compound & symmetry & theory & low-frequency dielectric constant & experiment \\
\hline
double perovskite Gd$_2$ZnTiO$_6$ & - & r2SCAN+U, with HSE06's ε∞ & 30.0 & - \\
Sc$_2$TiO$_5$ & Amm2 & r2SCAN meta-GGA & 19.2 & - \\
In2Si2O7 & C2/m & r2SCANh & 8.5 & - \\
Sr$_3$W$_2$O$_9$ & C2/c & r2SCANh & 44.0 & - \\
Ba$_2$MgMoO$_6$ & Fm-3m & r2SCAN+U & 22.9 & - \\
orthorhombic Cu$_2$CdGeS$_4$ & - & r2SCANh & 9.2 & - \\
TiGeO4 & I41md & r2SCAN meta-GGA & 134.8 & - \\
Sr3Fe3TaSi2O14 & P321 & r2SCAN+U, with HSE06's ε∞ & 20.0 & - \\
Cu$_2$BeSiTe$_4$ & I-42m & HSEsol & 10.1 & - \\
GdFeO3-type YVO$_3$ & - & HSEsol & 16.8 & - \\
senarmontite (Sb$_2$O$_3$) & - & r2SCANh & 7.8 & static permittivity 12.8 (senarmontite, at about 2 MHz) \\
Ba2BiSbO6 & R-3 & r2SCANh & 30.2 & - \\